First-principles data

When HfRu2IrO8 (space group Pmmm) (+4.5% biaxial strain parallel to (100)) is calculated with PBE, the DOS within ~0.4 eV of EF is 0.675 states/eV per atom, the strain-induced change in total energy is 49.49 meV/atom and the average in-plane normal stress (+ tensile, − compressive) is 14.58 GPa.